Computed values

intermetallic Cu<sub>2</sub>Al (space group I4<sub>1</sub>/amd) by WC => N(E) within ~0.4 eV of E<sub>F</sub> 0.245 states/eV per atom
In4N2PAs (space group P3m1), Te substituting for P, 1 in 4 by DFT (r2SCAN) => N(E) within ~0.4 eV of E<sub>F</sub> 0.089 states/eV per atom
Ba2In5Ga3 (space group C222) by DFT-PBEsol => N(E) within ~0.4 eV of E<sub>F</sub> 0.302 states/eV per atom
intermetallic TiTaNbIr (space group F-43m), neutral titanium vacancy, supercell of 32 atoms by DFT (r2SCAN) => N(E) within ~0.4 eV of E<sub>F</sub> 0.783 states/eV per atom
intermetallic NiAl<sub>8</sub> (space group I4/mmm), tin dopant on an aluminum site (next to 11 Al and 1 Ni), 1 of 24 replaced by DFT-PBEsol => N(E) within ~0.4 eV of E<sub>F</sub> 0.400 states/eV per atom
calcium titanium oxide (CaTi<sub>2</sub>O<sub>4</sub>) (space group Cmcm), aluminum dopant on a titanium site, 1 of 12 replaced by DFT (r2SCAN) => N(E) within ~0.4 eV of E<sub>F</sub> 0.383 states/eV per atom
intermetallic CaNiCu<sub>4</sub> (space group P-6m2) by BLYP => N(E) within ~0.4 eV of E<sub>F</sub> 0.374 states/eV per atom
strontium magnesium gold germanide (SrMgAu<sub>2</sub>Ge<sub>2</sub>) (space group C2/m), lithium dopant on a gold site, 1 of 8 replaced by DFT (LDA) (remark: doubtful) => N(E) within ~0.4 eV of E<sub>F</sub> 0.401 states/eV per atom
cubic DyCu4In intermetallic (space group F-43m, #216) by DFT-PBEsol => N(E) within ~0.4 eV of E<sub>F</sub> 1.165 states/eV per atom, spin polarisation in the vicinity of the Fermi level -78.80 %, max. atomic spin moment m<sub>s</sub> 4.749 μ_B
Sn2AsTe (space group R3m), P substituting for As, 1 in 7 by DFT (r2SCAN) => N(E) within ~0.4 eV of E<sub>F</sub> 0.428 states/eV per atom
Mg3AgIn12 (space group P4/mmm) by SCAN+rVV10 => N(E) within ~0.4 eV of E<sub>F</sub> 0.384 states/eV per atom
Ba2LaCo2TaO8 (space group P4/mmm), neutral La-on-Ba antisite, 28-atom cell by DFT (r2SCAN) (remark: doubtful) => N(E) within ~0.4 eV of E<sub>F</sub> 0.193 states/eV per atom, spin polarisation in the vicinity of the Fermi level -61.03 %, net spin magnetic moment per cell 10.1 μ_B
CN<sub>3</sub>Ta<sub>2</sub>V<sub>2</sub> (space group P3m1) by optB88-vdW => N(E) within ~0.4 eV of E<sub>F</sub> 0.702 states/eV per atom
intermetallic BaSr<sub>3</sub>Cu<sub>2</sub> (space group C2/m), palladium dopant on a copper site (site 2 of 2), 1 of 12 replaced by DFT (r2SCAN) => N(E) within ~0.4 eV of E<sub>F</sub> 0.840 states/eV per atom
C15 ZrMo2 (space group Fd-3m), neutral Zr-on-Mo antisite, 24-atom cell by DFT (r2SCAN) => N(E) within ~0.4 eV of E<sub>F</sub> 0.640 states/eV per atom
intermetallic TiV (space group P4/nmm), zirconium dopant on a titanium site, 1 of 16 replaced by r²SCAN+SOC => N(E) within ~0.4 eV of E<sub>F</sub> 1.464 states/eV per atom
zirconium titanium nitride (Zr<sub>2</sub>Ti<sub>5</sub>N<sub>7</sub>) (space group I4/mmm), tungsten dopant on a titanium site (site 3 of 3), W doping level: 20% by HISS => N(E) within ~0.4 eV of E<sub>F</sub> 0.344 states/eV per atom
indium vanadium selenide (InVSe<sub>2</sub>) (space group P-6m2) by DFT (r2SCAN) => N(E) within ~0.4 eV of E<sub>F</sub> 0.558 states/eV per atom
yttrium tantalum niobium silicide (Y<sub>2</sub>TaNbSi<sub>2</sub>) (space group P-4m2), neutral hydrogen interstitial defect, supercell of 24 atoms by DFT-PBEsol => N(E) within ~0.4 eV of E<sub>F</sub> 0.679 states/eV per atom
Fe3Pt2Ni7 (space group P-4m2), Co substituting for Fe (next to 8 Ni and 4 Pt), 8.33% Co by DFT (r2SCAN) => N(E) within ~0.4 eV of E<sub>F</sub> 0.647 states/eV per atom, spin polarisation in the vicinity of the Fermi level -58.96 %, net spin magnetic moment per cell 61.33 μ_B, max. atomic spin moment m<sub>s</sub> 3.351 μ_B
AgCu<sub>2</sub>SbSe<sub>4</sub> (space group I-42m), neutral silver-on-selenium antisite defect, supercell of 32 atoms by SG4 => N(E) within ~0.4 eV of E<sub>F</sub> 0.288 states/eV per atom
Sr2NiPt5Ga8 (space group I4/mmm), close pair by GAM (remark: doubtful) => N(E) within ~0.4 eV of E<sub>F</sub> 0.423 states/eV per atom
intermetallic MgZr<sub>2</sub> (space group C2/m), scandium dopant on a zirconium site, 1 of 24 replaced by hybrid DFT (HSE06) => N(E) within ~0.4 eV of E<sub>F</sub> 0.468 states/eV per atom
LiRaAgAs2 (space group I-4m2) by DFT (r2SCAN) (remark: doubtful: the average over energy may be far from the value at the Fermi level itself, and can even change the other way) => N(E) within ~0.4 eV of E<sub>F</sub> 0.178 states/eV per atom
strontium palladium nickel arsenide (Sr<sub>2</sub>PdNiAs<sub>4</sub>) (space group Pm), copper dopant on a palladium site, 1 of 4 replaced by HSE03 => N(E) within ~0.4 eV of E<sub>F</sub> 0.321 states/eV per atom
lanthanum indium silicide (La<sub>2</sub>InSi<sub>2</sub>) (space group P4/mbm), gallium dopant on a silicon site, 1 of 12 replaced by hybrid DFT (HSE06) => N(E) within ~0.4 eV of E<sub>F</sub> 0.353 states/eV per atom
CrCu<sub>4</sub>FeS<sub>8</sub>Sn<sub>2</sub> (space group I-4m2) by DFT-PBEsol => N(E) within ~0.4 eV of E<sub>F</sub> 0.409 states/eV per atom, spin polarisation in the vicinity of the Fermi level -0.17 %, max. atomic spin moment m<sub>s</sub> 2.960 μ_B, energy of mixing ΔE<sub>mix</sub> (reference states: Cu<sub>2</sub>FeSnS<sub>4</sub> and Cu<sub>2</sub>CrSnS<sub>4</sub>, both in space group P-42m) -1.463 meV/atom
MgY2Cu2 (space group P4/mbm) by HISS => N(E) within ~0.4 eV of E<sub>F</sub> 0.722 states/eV per atom
intermetallic Li<sub>2</sub>NiIn (space group F-43m) by DFT (r2SCAN) => N(E) within ~0.4 eV of E<sub>F</sub> 0.441 states/eV per atom
Ca6PdAu5 (space group C2/m), Ba substituting for Ca (next to 6 Au and 2 Pd), 1 in 18 by hybrid DFT (HSE06) => N(E) within ~0.4 eV of E<sub>F</sub> 0.493 states/eV per atom
HfZrTiNi4As4 (space group Pm) by DFT-PBEsol (remark: doubtful: the average over energy may be far from the value at the Fermi level itself, and can even change the other way) => N(E) within ~0.4 eV of E<sub>F</sub> 0.409 states/eV per atom
MoS<sub>5</sub>SeTa<sub>2</sub>, neutral selenium vacancy in a sheet, supercell of 36 atoms by DFT-PBEsol => N(E) within ~0.4 eV of E<sub>F</sub> 0.463 states/eV per atom